At the r²SCAN level, Al–Ti co-doped polar o-phase Hf₀.₅Zr₀.₅O₂ (Pca2_1) with Al on 6.25% and Ti on 3.12% of cation sites, compensated by vacancies on 1.56% of O sites (0 GPa, Zr₁₅Hf₁₄Al₂TiO₆₃ quasirandom supercell, single configuration) shows a mean static permittivity (at fixed strain) of 27.1, a static permittivity along the long axis a (at fixed strain) of 20.5, a static permittivity along b (at fixed strain) of 28.4 and a static permittivity along the polar axis c (at fixed strain) of 32.5. At the r²SCAN level, an O atom (bonded to 2 In and 2 Zn; 2.65 Å from the defect) at an O vacancy with one H 3.4 Å away (charge -1; as H on metal; the missing O was bonded to 3 In and 1 Zn; the metals nearest to the vacant site are Zn at 1.6 Å, In at 1.9 Å, In at 1.9 Å, In at 2.8 Å and In at 3.4 Å) in non-crystalline In-Zn oxide of metal composition In:Zn = 1:1 (remark: such values missed their lab check; a learned potential made the glass; it may ionize in a larger cell; metals trap two of the electrons, and in HSE06 such forms are almost never as stable as charge +1) shows a quadrupole coupling C_Q of ¹⁷O of 2.04 MHz and a field-gradient asymmetry η of 0.50. According to rev-vdW-DF2, an ordered monolayer of the phosphonic acid C7H9O3P (R-PO(OH)2 → RPO3H* + ½ H2, R = benzyl) on pristine Au(111) (surface density 3.92 molecules per nm², 2 in each cell) (remark: this kind of calculation missed its lab check; without the herringbone reconstruction) has a monolayer thickness (from the uncoated surface's top atom to the molecules', not counting H) of 7.7 Å. At the r²SCAN level, an O atom (bonded to 1 In, 1 Ga and 1 Zn; 3.29 Å from the defect) at an O vacancy holding one H (charge -1; as H on metal; the missing O was bonded to 1 In, 1 Ga and 1 Zn; nearest metals Ga at 1.6 Å, Zn at 1.7 Å, In at 2.5 Å, Zn at 3.2 Å and Ga at 3.2 Å) in amorphous In-Ga-Zn oxide (In:Ga:Zn = 1:2:1) (remark: not checked against measurements; a learned potential made the glass; metals trap two of the electrons, and in HSE06 such forms are almost never as stable as charge +1; without the cell's charged background, about 0.2 eV higher per unit of positive charge; with the core hole its sign may differ) shows an initial-state O 1s binding-energy shift (relative to its element's mean in the defect-free film) of -0.23 eV and an initial-state O 1s binding-energy shift (relative to the same atom without the defect) of -0.20 eV. According to r2SCAN on r2SCAN+rVV10 geometries, a surface O atom (bonded to 2 Zr, and to Zr of the adsorbate; 0.6 Å below the adsorbate-free surface's top heavy atom; one of 2 alike) beside the adsorbed product of the step O-H* + ZrCp(NMe2)3 → O-Zr(C5H5)(NMe2)2* + HNMe2 on surface-hydroxylated m-ZrO₂(001) (7.5 OH_br/nm²) (adsorbate coverage of 0.93 per nm²) (remark: the product may have lower forms) has a Bader charge of O (ground state) of -1.31 e, a Bader charge of O (with the core hole, counting its charge) of -0.81 e and a range of the initial-state O 1s shifts over the like atoms (highest less lowest) of 0.22 eV. According to r2SCAN molecular dynamics, the recoil ejection of O from the surface of fluorinated anatase TiO2(101), with 5.2 terminal F and 5.2 bridging F per nm² (1.16 nm² slab at 0 K, O launched at 11.64 eV along the outward normal from 1.99 Å below the top atom, 3 bonds to substrate Ti, single run) has a gain in potential energy (at 4.6 fs) of 0.90 eV, a gain in potential energy (at 9.59 fs) of 3.52 eV, a gain in potential energy (at 14.62 fs) of 6.32 eV, a gain in potential energy (at 22.68 fs) of 7.54 eV, a gain in potential energy (at 32.88 fs) of 8.39 eV and a gain in potential energy (at 43.87 fs) of 9.23 eV. At the rev-vdW-DF2 level, TiF adsorbed on Al-terminated γ-TiAl(110) precovered with 17.5 Al per nm² (supercell area of 1.37 nm²) shows a shortest bond from adsorbate Ti to surface Al of 2.74 Å and a Ti-F bond length within the adsorbate of 1.79 Å. According to r2SCAN+rVV10, tetragonal (P42/nmc) ZrO₂ co-doped with 12.5 at.% Sc and 6.25 at.% Mo (cation basis) (0 GPa, Zr₂₆Sc₄Mo₂O₆₄ quasirandom supercell, single configuration) has an effective coordination number of O of 3.2 and a mean bond length of O of 2.111 Å. According to PBEsol (partly with r2SCAN force constants) + T-matrix, the C vacancy in 4H-carborundum (polytype 4H, cubic (k) C lattice site, charge state q = +2) (remark: not checked against measurements; the defect's scattering is probably a little low; a charged defect's resonance can depend on the cell's size; from a small supercell, whose images affect the defect strongly; a lower structure may have been missed; this charge state may not be the stable one) has a lowest resonant phonon-scattering frequency (sharp or broad, from the scattering phase shifts) of 4.7 THz. At the r²SCAN level, iridium on the gallium site in GaP (gallium monophosphide) (μ_tot(q = -1) = 3 μB, μ_tot(q = -2) = 2 μB) (remark: the spin is unsure; such barriers missed their lab check, and real ones can be far lower) shows a Marcus capture barrier (electron capture at charge -1) of 0.02 eV. At the PBEsol on r2SCAN geometries level, Zr on Ta's site in Ta4N5 (I4/m) (rich limits set by the pure elements or spontaneous vacancies, ignoring other compounds) (remark: not checked against measurements) shows a solution energy (Ta-rich, Zr from bulk Zr) of -1.09 eV and a solution energy (N-rich, Zr from bulk Zr) of -3.92 eV. At the rev-vdW-DF2 + harmonic transition-state theory level, diffusion of subsurface O toward the Si-terminated PtSi(011) surface (axis order b < a < c, 1.3 nm⁻² of O, most stable site (depth ≤ 2.37 Å) to most stable surface site) (remark: not checked against measurements; metastable, as a structure with a displaced host atom lies lower; the saddle leads to a state with a displaced host atom) shows a log10 of the rate constant in s⁻¹ (200 °C) of 0.9, a log10 of the rate constant in s⁻¹ (300 °C) of 3.0 and a log10 of the rate constant in s⁻¹ (400 °C) of 4.5. At the r2SCAN ΔSCF on r2SCAN+rVV10 geometries level, a Si atom (in Cl5Si2; bonded to 3 Cl and Si) of the adsorbed product of the step Ge-H* + Si2Cl6 → Ge-Si(SiCl3)Cl2* + HCl (SiCl3 = trichlorosilyl) on Ge(100)-(2×1):H with H–Ge–Ge–H dimers (adsorbate coverage of 0.78 per nm²) (remark: its lab check passed, but had no case like this; the product may have lower forms) shows a core-level Si 2p3/2 binding energy (from the vacuum level of the adsorbate-free surface, calibrated to one measured line) of 107.42 eV. According to RPBE//rev-vdW-DF2, (CH₃)₃CNH₂* → CH₃C(CH₂)(CH₃)NH₂* + H* on Mo(110) already carrying 10.7 × 10¹⁴ NH/cm² (supercell area of 1.12 nm²) has an energy of the transition state relative to the gas-phase reactant of 2.15 eV and an energy of the transition state less that on the clean surface, both relative to the gas of 1.65 eV. According to r2SCAN+rVV10, a free-standing (100) film of 6 cation layers cut from polar orthorhombic (Pca21) Hf0.5Zr0.5O2 (polar axis c, Hf and Zr in alternate planes, 1×2 cell, bare, doped with 1 La for Hf and 1 F for O per 51 Å² cell, dopants in the middle layers) (remark: not checked against measurements) has a solution energy (taking up hexagonal La2O3 and HF and giving off monoclinic HfO2 and H2O) of -0.250 eV per La. According to LAK on r2SCAN geometries, an In atom (bonded to 6 O; 2.63 Å from the defect) at interstitial H (charge -1; as a hydroxyl; nearest metals In at 2.5 Å, In at 2.6 Å, In at 2.8 Å, In at 2.8 Å and In at 3.0 Å) in amorphous In2O3 (remark: such values missed their lab check, which had only other elements; a learned potential made the glass; it may ionize in a larger cell; metals trap two of the electrons, and in HSE06 such forms are almost never as stable as charge +1; includes a lasting rearrangement of the glass) has a quadrupole coupling C_Q of ¹¹⁵In of -205 MHz.